First-principles data

Within PET-OMat-S (machine-learned potential), Mo2TaC3 (P-6m2) (+0.8% uniaxial deformation along [0001]) is found to have an energy difference ΔE with respect to the unstrained lattice of 1.387 meV atom⁻¹ and a uniaxial normal stress (compression negative) of 5.073 GPa.

Within PET-OMat-S+D3(BJ) (machine-learned potential), ditantalum pentoxide (Cmmm) (+3% uniaxial deformation along [001]) is found to have an energy difference ΔE with respect to the unstrained lattice of 25.34 meV atom⁻¹ and a uniaxial normal stress (compression negative) of 18.55 GPa.

cuprite red copper oxide (uniaxial [111] strain of +3%, laterally clamped) was studied in DFT (PBEsol), where its energy difference ΔE with respect to the unstrained lattice equals 3.019 meV atom⁻¹ and its uniaxial normal stress (compression negative) equals 3.890 GPa.

PbZrO3 (Amm2) (+0.8% biaxial strain in the (010) plane) was studied in PET-OMat-S (machine-learned potential), where its energy difference ΔE with respect to the unstrained lattice equals 1.247 meV atom⁻¹ and its mean in-plane stress σ∥ (positive = tensile) equals 1.550 GPa.

ZnMgO2 (R-3m) (+1.2% uniaxial deformation along [0001]) was studied in MACE-MPA-0 (machine-learned potential), where its energy difference ΔE with respect to the unstrained lattice equals 1.140 meV atom⁻¹ and its uniaxial normal stress (compression negative) equals 3.088 GPa.

Al2GaScN4 (Cm) (+0.8% (010) biaxial strain) was studied in MACE-MPA-0 (machine-learned potential), where its energy difference ΔE with respect to the unstrained lattice equals 1.433 meV atom⁻¹ and its mean in-plane stress σ∥ (positive = tensile) equals 2.424 GPa.

Mn3Li3SbO8 (C2/m) ((001) biaxial strain, ε∥ = +3.6%, ε⊥ = 0) was studied in MACE-MPA-0 (machine-learned potential), where its energy difference ΔE with respect to the unstrained lattice equals 17.02 meV atom⁻¹ and its mean in-plane stress σ∥ (positive = tensile) equals 6.187 GPa.

Within MEAM (force field), PtNi (P2) (-1.6% uniaxial deformation along [001]) is found to have an energy difference ΔE with respect to the unstrained lattice of 2.322 meV atom⁻¹ and a uniaxial normal stress (compression negative) of -3.553 GPa.

Within PET-OMat-S (machine-learned potential), NbHfSr2O6 (I4/m) (-1.5% (100) biaxial strain) is found to have an energy difference ΔE with respect to the unstrained lattice of 5.726 meV atom⁻¹ and a mean in-plane stress σ∥ (positive = tensile) of -4.507 GPa.

Ni8Ge3Si5 (Pm) (-2.25% biaxial strain in the (001) plane, other dimensions held) was studied in PET-OMat-S (machine-learned potential), where its energy difference ΔE with respect to the unstrained lattice equals 15.39 meV atom⁻¹ and its mean in-plane stress σ∥ (positive = tensile) equals -9.152 GPa.

Within SevenNet-0 (machine-learned potential), Tl4AsF (R-3m) (+2% uniaxial deformation along [11-20]) is found to have an energy difference ΔE with respect to the unstrained lattice of -0.792 meV atom⁻¹ and a uniaxial normal stress (compression negative) of -0.236 GPa.

Within PET-OMat-S (machine-learned potential), potarite (HgPd) (P4/mmm) ((001) biaxial strain, ε∥ = +4.5%, ε⊥ = 0) is found to have an energy difference ΔE with respect to the unstrained lattice of 45.68 meV atom⁻¹ and a mean in-plane stress σ∥ (positive = tensile) of 7.897 GPa.

B1 indium mononitride ([110], [001] shear strain component = +0.75%) was studied in WC (remark: doubtful: it includes the strain energy of another functional's geometry), where its energy difference ΔE with respect to the unstrained lattice equals 0.247 meV atom⁻¹.

Mo2TiSi2C5 (R3m) (uniaxial [1-100] strain of +4.5%, laterally clamped) was studied in SevenNet-0 (machine-learned potential), where its energy difference ΔE with respect to the unstrained lattice equals 20.62 meV atom⁻¹ and its uniaxial normal stress (compression negative) equals 12.29 GPa.

Within SevenNet-l3i5 (machine-learned potential), Pd2Ni2GeSi3 (Pm) (+1% biaxial strain in the (001) plane) is found to have an energy difference ΔE with respect to the unstrained lattice of 1.292 meV atom⁻¹ and a mean in-plane stress σ∥ (positive = tensile) of 1.460 GPa.

NbNaS2 (P63/mmc) (-1.5% (10-10) biaxial strain) was studied in PET-OMAD-S (machine-learned potential), where its energy difference ΔE with respect to the unstrained lattice equals 3.866 meV atom⁻¹ and its mean in-plane stress σ∥ (positive = tensile) equals -2.405 GPa.

Ti4C3N (R-3m) ((0001) biaxial strain, ε∥ = +1.5%, ε⊥ = 0) was studied in MACE-MPA-0 (machine-learned potential), where its energy difference ΔE with respect to the unstrained lattice equals 9.191 meV atom⁻¹ and its mean in-plane stress σ∥ (positive = tensile) equals 9.459 GPa.

platinum disulphide (P-3m1) (+2% (0001) biaxial strain) was studied in r2SCAN+rVV10 (remark: doubtful: it relaxed to a cell whose proportions differ from the given one's by over 8%), where its energy difference ΔE with respect to the unstrained lattice equals 9.939 meV atom⁻¹ and its mean in-plane stress σ∥ (positive = tensile) equals 4.287 GPa.

Within DFT (PBEsol), L10 IrV (+1.5% (001) biaxial strain) (remark: doubtful) is found to have an energy difference ΔE with respect to the unstrained lattice of 7.701 meV atom⁻¹.

B5P3As2 (R3m) (+1.5% uniaxial deformation along [0001]) was studied in DFT-LDA, where its energy difference ΔE with respect to the unstrained lattice equals 3.241 meV atom⁻¹ and its uniaxial normal stress (compression negative) equals 5.683 GPa.

cubic disodium molybdate ((001) biaxial strain, ε∥ = +2%, ε⊥ = 0) was studied in CHGNet 0.3.0 (machine-learned potential), where its energy difference ΔE with respect to the unstrained lattice equals 3.300 meV atom⁻¹ and its mean in-plane stress σ∥ (positive = tensile) equals 1.744 GPa.

Within DFT-LDA, Sr2ZnMoO6 (Fm-3m) (-1% uniaxial strain along [001]) is found to have an energy difference ΔE with respect to the unstrained lattice of 0.715 meV atom⁻¹ and a uniaxial normal stress (compression negative) of -1.835 GPa.

Ti2PbBaO6 (I4mm) (+0.8% (001) biaxial strain) was studied in PET-OMat-S+D3(BJ) (machine-learned potential), where its energy difference ΔE with respect to the unstrained lattice equals 1.081 meV atom⁻¹ and its mean in-plane stress σ∥ (positive = tensile) equals 1.731 GPa.

Within rigid-ion Morse (force field), Ba2SnTiO6 (P4/mmm) (+0.5% biaxial strain in the (110) plane) is found to have an energy difference ΔE with respect to the unstrained lattice of 0.680 meV atom⁻¹ and a mean in-plane stress σ∥ (positive = tensile) of 1.608 GPa.

Within r2SCAN+rVV10, GaIn3Se2S2 (P3m1) (-3% (0001) biaxial strain) is found to have an energy difference ΔE with respect to the unstrained lattice of 16.73 meV atom⁻¹ and a mean in-plane stress σ∥ (positive = tensile) of -3.457 GPa.

Cu2GaInSe4 (I-4) (-2.4% biaxial strain in the (001) plane) was studied in r2SCAN meta-GGA (remark: doubtful: it includes the strain energy of another functional's geometry), where its energy difference ΔE with respect to the unstrained lattice equals 10.14 meV atom⁻¹.

Within DFT (PBE), hafnium zirconate (Pc) ((001) biaxial strain, ε∥ = +3%, ε⊥ = 0) is found to have an energy difference ΔE with respect to the unstrained lattice of 29.51 meV atom⁻¹ and a mean in-plane stress σ∥ (positive = tensile) of 12.48 GPa.

AlScLa2O6 (I4/m) (uniaxial [100] strain of +2%, laterally clamped) was studied in MACE-MPA-0+D3(BJ) (machine-learned potential), where its energy difference ΔE with respect to the unstrained lattice equals 4.274 meV atom⁻¹ and its uniaxial normal stress (compression negative) equals 5.579 GPa.

Na2Sb2TeSe3 (Pm) (-3% (001) biaxial strain) was studied in PBE+D3(BJ), where its energy difference ΔE with respect to the unstrained lattice equals 12.05 meV atom⁻¹ and its mean in-plane stress σ∥ (positive = tensile) equals -2.517 GPa.

Within SevenNet-l3i5 (machine-learned potential), In2CO (R-3m) (uniaxial [0001] strain of -2.4%, laterally clamped) is found to have an energy difference ΔE with respect to the unstrained lattice of 4.363 meV atom⁻¹ and a uniaxial normal stress (compression negative) of -4.201 GPa.

Within DFT (PBE), TiGeSi (F222) (-1.5% uniaxial deformation along [001]) (remark: doubtful) is found to have an energy difference ΔE with respect to the unstrained lattice of 3.763 meV atom⁻¹.

Mo4STe7 (Pm) ([100], [001] shear strain component = +1.2%) was studied in DFT-LDA, where its energy difference ΔE with respect to the unstrained lattice equals 0.211 meV atom⁻¹ and its shear component of the stress tensor equals 0.238 GPa.